Calculated properties

At the r2SCAN level, La$_4$SeS$_3$O$_4$ in Cm (at 2 GPa) shows a calculated E$_g$ (direct) of 2.154 eV.